DFT results

Task: estimate the DFT-HSE06 result for O interstitial defect in the vicinity of the monoclinic HfO2(001)/a-SiO2 interface (5.1 Å into the monoclinic HfO2 from interface 2, bonded to 3 Hf + 1 O at charge +2, bonded to 3 Hf at charge -2) (remark: one site in one model; shallow levels aren't counted; the defect moves or rebonds away from this site).
Answer: favoured charge state with the Fermi level at the valence band edge of monoclinic HfO2 2 e and defect charge state favoured when the Fermi level sits at the conduction-band minimum of m-HfO2 -2 e